When a neutral Pt vacancy in RhCo2Pt in P4/mmm (32-atom cell, from the pure elements) is calculated with DFT (r2SCAN), the ΔE_f is 2.11 eV.
When a neutral hafnium-on-gallium antisite (next to 8 Ga and 4 Zr) in HfZrGa₆ in No. 123 (32 atoms per supercell, pure elements as reference) is calculated with r²SCAN+SOC (remark: doubtful: it includes the strain energy of another functional's geometry), the ΔE_f is -0.06 eV.
We ran DFT (PBEsol) on a neutral ruthenium-on-vanadium antisite in NbVRu₂ in No. 123 (32 atoms per supercell, pure elements as reference) and found that its ΔE_f is 1.89 eV.
We ran vdW-DF2 on a neutral titanium-on-tin antisite in Ti₄SnC₂Se in No. 187 (32 atoms per supercell, pure elements as reference) (remark: doubtful: it includes the strain energy of another functional's geometry) and found that its ΔE_f is 0.76 eV.
We ran PET-OMAD-S (machine-learned potential) on a neutral tin-site vacancy (site 1 of 3) in Sn₅TeSe₅ in No. 2 (33 atoms per supercell, pure elements as reference) and found that its ΔE_f is 0.74 eV.
When a neutral tellurium self-interstitial in CdHg₂ZnTe₄ in No. 1 (32 atoms per supercell, pure elements as reference) is calculated with r²SCAN+D3(BJ), the ΔE_f is 1.54 eV.
We ran PET-OMAD-S (machine-learned potential) on a neutral arsenic-on-phosphorus antisite in In₄P₂AsSb in No. 115 (32 atoms per supercell, pure elements as reference) and found that its ΔE_f is -0.03 eV.
We ran PET-MAD-S 1.6 (machine-learned potential) on a neutral antimony-site vacancy in LaPt₅Sb in No. 2 (42 atoms per supercell, pure elements as reference) and found that its ΔE_f is 2.22 eV.
When a neutral sulfur-site vacancy (site 2 of 7) in W₃VS₇Se in No. 6 (24 atoms per supercell, pure elements as reference) is calculated with vdW-DF-cx (remark: doubtful: it includes the strain energy of another functional's geometry), the ΔE_f is 3.93 eV.
When a neutral palladium-site vacancy (site 3 of 4) in MgTi₂Pd₉ in No. 123 (48 atoms per supercell, pure elements as reference) is calculated with DFT (PBEsol), the ΔE_f is 2.06 eV.
When a neutral titanium-site vacancy (site 1 of 3) in Ti₃Ta₂Nb₂N₇ in No. 8 (42 atoms per supercell, pure elements as reference) is calculated with DFT (PBEsol), the ΔE_f is 3.39 eV.
When a neutral scandium-on-copper antisite in ScCuZnAl in No. 216 (32 atoms per supercell, pure elements as reference) is calculated with DFT (PBEsol), the ΔE_f is 1.72 eV.
We ran PET-MAD-S 1.6 (machine-learned potential) on a neutral germanium-on-silicon antisite (site 1 of 5) in Ge₇Si₅ in No. 6 (germanium-rich, 24 atoms/cell) and found that its ΔE_f is 0.00 eV.
When a neutral molybdenum-site vacancy in LiLa₂MoO₆ in No. 14 (40 atoms per supercell, pure elements as reference) is calculated with DFT (r2SCAN), the ΔE_f is 6.99 eV.
We ran DFT (PBEsol) on a neutral interstitial nitrogen atom in Ba₂MgSbO₆ in No. 225 (30 atoms per supercell, pure elements as reference) and found that its ΔE_f is 0.82 eV.
When a neutral zinc-on-palladium antisite in LaPdZnGe₂ in No. 119 (25 atoms per supercell, pure elements as reference) is calculated with optPBE-vdW (remark: doubtful: it includes the strain energy of another functional's geometry), the ΔE_f is 1.14 eV.
We ran HSE06+D3(BJ) on a neutral S vacancy (site 1 of 7) in Nb2Mo2S7Se in Pm (24-atom cell, from the pure elements) (remark: doubtful: it includes the strain energy of another functional's geometry) and found that its ΔE_f is 3.59 eV.
We ran SevenNet-0+D3(BJ) (machine-learned potential) on a neutral titanium-site vacancy in ZrTiGe₂Te₂ in No. 99 (24 atoms per supercell, pure elements as reference) and found that its ΔE_f is 2.89 eV.
We ran SevenNet-0 (machine-learned potential) on a neutral bismuth-site vacancy (next to 8 Bi and 4 La) in CaLaBi₆ in No. 123 (32 atoms per supercell, pure elements as reference) and found that its ΔE_f is 0.23 eV.
We ran rev-vdW-DF2 on a neutral fluorine-site vacancy (site 1 of 2) in CsPd₂F₅ in No. 15 (32 atoms per supercell, pure elements as reference) (remark: doubtful: it includes the strain energy of another functional's geometry) and found that its ΔE_f is 2.52 eV.
We ran SevenNet-l3i5 (machine-learned potential) on a neutral Hg-on-Zn antisite in Hg3ZnS2Se2 in Cmm2 (32-atom cell, from the pure elements) and found that its ΔE_f is 1.14 eV.
We ran DFT (r2SCAN) on a neutral bismuth self-interstitial in Cs₂SrMgBi₂ in No. 115 (24 atoms per supercell, pure elements as reference) and found that its ΔE_f is 0.65 eV.
We ran hybrid DFT (HSE06) on a neutral interstitial hydrogen atom in HfIrCu₄ in No. 216 (24 atoms per supercell, pure elements as reference) (remark: doubtful: it includes the strain energy of another functional's geometry) and found that its ΔE_f is -0.17 eV.
When a neutral aluminum-on-scandium antisite in Sc₂Cu₃Al in No. 194 (36 atoms per supercell, pure elements as reference) is calculated with DFT (PBEsol), the ΔE_f is 0.18 eV.